| Formula | Symmetry | System | Method | Theoretical E_gap [eV] |
|---|---|---|---|---|
| RbNaS | #129 | - | HSE06+D3(BJ) | 3.49 |
| BaSr2P2O8 | #166 | +4.5% isotropic strain within the (0001) plane | LDA | 4.61 |
| YGa2N3 | Cm | - | HSE06@PBE | 2.35 |
| CuSnO2 | P4mm | +3% biaxial strain in the (001) plane, other dimensions held | rev-vdW-DF2 | 0.00 |